Simulation summary

VCd in P21/m by mBEEF => near-EF spin polarization -8.42 %, maximum spin magnetic moment on a single atom 0.350 Bohr magnetons
Ag2ZnAsSeS3 in Cm, 67% unlike-species pairs, Cm ordering by WC (remark: doubtful: it includes the strain energy of another functional's geometry) => E − E(P1 ordering) 12.75 meV/atom
PuPt2Si2 in P4/nmm by GGA-PBEsol (remark: not the ground state) => total magnetic moment per atom 1.1 μB per atom
NbWGe2Si2 in C2/m, biaxial ε∥ = -0.8%, (001) plane by revTPSS => mean density of states in a window of roughly ±0.2 eV centred on EF 0.265 states/eV per atom
B20 NiSi in P213, +4.5% shear strain between [001] and [110] by DFT-LDA => mean density of states in a window of roughly ±0.2 eV centred on EF 0.340 states/eV per atom
MoPtGa in Cmmm by GGA-PBEsol => mean density of states in a window of roughly ±0.2 eV centred on EF 0.598 states/eV per atom
LiZrRhPb in F-43m by rVV10 => bulk modulus 110 GPa
ZnBeSeTe in P3m1 by r²SCAN => calculated Eg^dir 1.672 eV
NbIrGa5 in P4/mmm, at 10 GPa by HSE => calculated VBM–CBM gap 0.0 eV
Sr3Li2Fe2O5Se2 in I4/mmm by r²SCAN => mean density of states in a window of roughly ±0.4 eV centred on EF 0.164 states/eV per atom, near-EF spin polarization -59.91 %, maximum spin magnetic moment on a single atom 3.958 Bohr magnetons
W5VN6 in P3m1 by HISS+SOC => volume 11 Å^3/atom
RaSrCaFeS6 in F-43m, FM spin arrangement by GGA-PBEsol => a 9.683 Å, calculated density 4.403 g/cm^3, mean nearest-neighbour distance 2.507 Å